monoclinic Br1 Cl2 In1 (C2/c) by r2SCAN+rVV10 -> density 3.93 g/cc, signed distance to the hull of all other phases (positive above) 4 meV atom⁻¹, cohesive energy Ec 2.97 eV atom⁻¹
tetragonal Al2 S5 Zn2 (I4̄m2) by r2SCAN -> density 2.98 g/cc, signed distance to the hull of all other phases (positive above) 103 meV atom⁻¹, cohesive energy Ec 3.81 eV atom⁻¹